Ca6FeN5 (space group P63/mcm), neutral F interstitial, 24-atom cell, from the pure elements by r2SCAN => E_f -4.48 eV